Computed values

Calculations on P substituting for C in Ti3Hf2C2N3 (space group I4/mmm) (10% P) with DFT-PBE yield a lattice parameter a of 3.181 Å, a c-axis length of 22.01 Å, a doped-site bond distance d_avg, averaged over the 6 nearest neighbours of 2.399 Å and a volumetric strain based on volume per atom of 2.349 %.

With DFT-PBEsol, we obtain for CaInAs (space group R3m) a lattice parameter a of 4.111 Å, a c-axis length of 16.38 Å, a volumetric mass density of 4.775 g/cc, a mean nearest-neighbour distance of 2.832 Å and an average bond length from As to its 7 closest atoms of 2.981 Å.

In the lab, Se (P3221) shows a = 4.366, c = 4.954 Å (hexagonal A8). With r2SCAN+D3(BJ), we obtain for trigonal Se (space group P3_221) a lattice parameter a of 4.314 Å and a c-axis length of 5.023 Å.

With rev-vdW-DF2, we obtain for ordered MoSTe0.5Se0.5 (space group P3m1) a lattice parameter a of 3.290 Å and a c-axis length of 25.72 Å.

Calculations on MnFeNi2 (space group I-4m2) with DFT-PBEsol (remark: not the ground state) yield a lattice parameter a of 3.471 Å, a c-axis length of 6.809 Å, a volumetric mass density of 9.238 g/cc, a mean nearest-neighbour distance of 2.431 Å and a minimum distance between any two atoms of 2.431 Å.

Calculations on SiGe (space group Cm) with DFT-PBE yield a lattice parameter a of 13.15 Å, a unit-cell edge length b of 3.971 Å and a c-axis length of 5.607 Å.

Calculations on bismuth incorporated on the tin sublattice (Bi_Sn) (site 3 of 3) in HfSn3S8 (space group Cm) (1 in 6) with r2SCAN+D3(BJ) yield a lattice parameter a of 24.63 Å, a unit-cell edge length b of 3.672 Å, a c-axis length of 6.412 Å, a doped-site bond distance d_avg, averaged over the 6 nearest neighbours of 2.693 Å and a volumetric strain based on volume per atom of 1.540 %.

With PBE+D3(BJ), we obtain for antimony incorporated on the tantalum sublattice (Sb_Ta) in TaMoS4 (space group P-6m2) (25% Sb) a lattice parameter a of 3.270 Å, a c-axis length of 12.02 Å, a doped-site bond distance d_avg, averaged over the 6 nearest neighbours of 2.599 Å and a volumetric strain based on volume per atom of 2.693 %.

With DFT-PBEsol, we obtain for ordered Sn0.2Si0.8C (space group I-4) a lattice parameter a of 7.081 Å and a c-axis length of 4.495 Å.

With DFT-PBE, we obtain for arsenic incorporated on the tellurium sublattice (As_Te) (site 5 of 5) in ordered Hg0.8Zn0.2Te (space group Cm) (1 in 15) a lattice parameter a of 7.996 Å, a unit-cell edge length b of 4.620 Å, a c-axis length of 19.03 Å, a doped-site bond distance d_avg, averaged over the 4 nearest neighbours of 2.612 Å and a volumetric strain based on volume per atom of -1.767 %.

Calculations on CoNiIn2 (space group P4/mmm) with DFT (LDA) yield a lattice parameter a of 3.041 Å and a c-axis length of 6.184 Å.

With DFT-PBE, we obtain for tin incorporated on the bismuth sublattice (Sn_Bi) in InGa2As2Bi (space group P3m1) (1 in 4) a lattice parameter a of 4.252 Å, a c-axis length of 10.88 Å, a doped-site bond distance d_avg, averaged over the 4 nearest neighbours of 2.755 Å and a volumetric strain based on volume per atom of -1.496 %.

With rVV10, we obtain for WMo3Se2Te6 (space group P3m1) a lattice parameter a of 3.537 Å and a c-axis length of 27.92 Å.

Calculations on tungsten incorporated on the hafnium sublattice (W_Hf) (site 3 of 3) in Hf5C2N3 (space group C2/m) (6.67% W) with DFT-PBEsol yield a lattice parameter a of 10.63 Å, a unit-cell edge length b of 3.207 Å, a c-axis length of 7.850 Å, a doped-site bond distance d_avg, averaged over the 6 nearest neighbours of 2.267 Å and a volumetric strain based on volume per atom of -1.063 %.

With DFT-PBE, we obtain for indium incorporated on the tin sublattice (In_Sn) in CdSnP2 (space group R3m) (1 in 7) a lattice parameter a of 4.201 Å, a c-axis length of 20.71 Å, a doped-site bond distance d_avg, averaged over the 4 nearest neighbours of 2.628 Å and a volumetric strain based on volume per atom of -0.482 %.

Calculations on a sheet of TaS2 with DFT-PBE yield a lattice parameter a of 3.340 Å and a thickness between the outermost atoms of 3.127 Å.